{"compound": "Ga2AlB2N5", "space_group": "Imm2", "system": "at 6 GPa", "method": "r2SCAN+rVV10", "lowest ω_opt(Γ) (< 0 if imaginary) [cm⁻¹]": 156.8}
{"compound": "CdO", "space_group": "Fm-3m", "system": "+1.6% biaxial strain in the (001) plane", "method": "DFT (PBEsol)", "lowest ω_opt(Γ) (< 0 if imaginary) [cm⁻¹]": 214.1}
{"compound": "lithium tetraiodoaluminate", "space_group": "I-4", "method": "hybrid DFT (HSE06)", "calculated lowest direct band-gap energy E_dir [eV]": 4.956, "hole eff. mass (directional harmonic avg.) [m_0]": 1.451, "Voigt–Reuss–Hill shear modulus [GPa]": 2.76, "isotropic Young's modulus in the Voigt–Reuss–Hill (VRH) scheme [GPa]": 6.81, "elastic constant C11 [GPa]": 6.73, "elastic constant C12 [GPa]": 1.03}
{"compound": "Mg2ZnAs2", "space_group": "P3m1", "method": "hybrid DFT (HSE06)", "calculated VBM–CBM gap [eV]": 1.13}
{"compound": "SnSi6C", "space_group": "Pm", "system": "-0.75% (100) biaxial strain", "method": "HISS", "calculated VBM–CBM gap [eV]": 0.00}
{"compound": "CuGaSTe", "space_group": "I212121", "method": "DFT (PBEsol)", "bulk modulus K [GPa]": 68}
{"compound": "MnCo2FeN", "space_group": "P4/mmm", "method": "r2SCAN+rVV10", "net spin moment [Bohr magnetons per atom]": 1.88}
{"compound": "ordered Ta0.25Nb0.75Cr2", "space_group": "P-4m2", "method": "MS-PBEl", "calculated VBM–CBM gap [eV]": 0.00}
{"compound": "PtSn2S3Se3", "space_group": "P3m1", "method": "rVV10", "remark": "without LO-TO splitting", "top zone-centre optical mode [cm⁻¹]": 299}
{"compound": "NbPt", "space_group": "Pmma", "system": "+3.6% shear strain between [010] and [001]", "method": "hybrid DFT (HSE06)", "lowest ω_opt(Γ) (< 0 if imaginary) [cm⁻¹]": 70.39}
{"compound": "CrMo4", "space_group": "R-3m", "method": "DFT (PBEsol)", "lowest ω_opt(Γ) (< 0 if imaginary) [cm⁻¹]": 200.3}
{"compound": "CaYSn2", "space_group": "P4/mmm", "method": "HSEsol", "elastic constant C44 [GPa]": 28.68, "isotropic Poisson ratio (VRH)": 0.287, "longitudinal acoustic velocity (polycrystalline average) [km s⁻¹]": 4.013, "isotropic aggregate V_S [km s⁻¹]": 2.193, "Debye temperature (elastic) [K]": 244.4}
{"compound": "BiGaO3", "space_group": "Cm", "system": "at 6 GPa", "method": "DFT (r2SCAN)", "average volume per atom [Å³/atom]": 12.3}
{"compound": "wurtzite silicon carbide", "system": "shear strain of +3% between the [1-100] and [11-20] directions", "method": "TM", "calculated lowest direct band-gap energy E_dir [eV]": 3.847, "lab value": "unstrained SiC (cubic, F-43m): smallest direct gap = 6.0 eV (300 K)"}
{"compound": "Nb5Pb", "space_group": "Cmmm", "method": "hybrid DFT (HSE06)", "Debye temperature (elastic) [K]": 308.3}
{"compound": "V4PdZn", "space_group": "P4/mmm", "method": "DFT (r2SCAN)", "density of electronic states g(E) within roughly 0.2 eV on either side of the Fermi level [states/eV per atom]": 0.981}
{"compound": "CrPt4Pd", "space_group": "Pmmm", "method": "hybrid DFT (HSE06)", "density of electronic states g(E) within roughly 0.4 eV on either side of the Fermi level [states/eV per atom]": 0.704, "degree of spin polarisation around E_F [%]": 51.09, "maximum atom-resolved spin moment [Bohr magnetons]": 3.431}
{"compound": "ferroelectric lithium niobate", "system": "-1% (0001) biaxial strain", "method": "PET-OMat-S (machine-learned potential)", "strain-induced change in total energy [meV per atom]": 1.335, "average in-plane stress (tensile positive) [GPa]": -2.020}
{"compound": "NbWRu6Si4", "space_group": "I4/mmm", "system": "+1% uniaxial strain along [001], other dimensions held", "method": "PET-OMAD-S (machine-learned potential)", "remark": "without LO-TO splitting", "top zone-centre optical mode [cm⁻¹]": 396}
{"compound": "Cd3Ga3Sb3SeS2", "space_group": "Cm", "method": "SevenNet-0 (machine-learned potential)", "average volume per atom [Å³/atom]": 28.9}
{"compound": "Sc4Mo2AsTe", "space_group": "Cmmm", "method": "SG4", "density of electronic states g(E) within roughly 0.2 eV on either side of the Fermi level [states/eV per atom]": 1.133}
{"compound": "ordered Sn0.25Ge0.5Si0.25Te2", "space_group": "P-4", "method": "PET-OMat-S (machine-learned potential)", "remark": "doubtful: it relaxed to a cell whose proportions differ from the given one's by over 8%; without LO-TO splitting", "top zone-centre optical mode [cm⁻¹]": 357}
{"compound": "FeB-type TiSi", "space_group": "Pnma", "system": "+2.25% shear strain between [100] and [010]", "method": "DFT (r2SCAN)", "lowest ω_opt(Γ) (< 0 if imaginary) [cm⁻¹]": 173.8}
{"compound": "palladium", "space_group": "R-3m", "method": "DFT (r2SCAN)", "phonon contribution to the basal-plane electrical resistivity at room temperature [μΩ·cm]": 14.77, "e-ph resistivity at room temperature (I ∥ c) [μΩ·cm]": 23.98, "electron-phonon mass enhancement parameter λ": 0.515, "300 K electron mean free path [nm]": 4.812, "lab value": "Pd (Fm-3m): resistivity = 10.8 μΩ cm (293 K), resistivity = 10.8 μΩ cm (bulk value)"}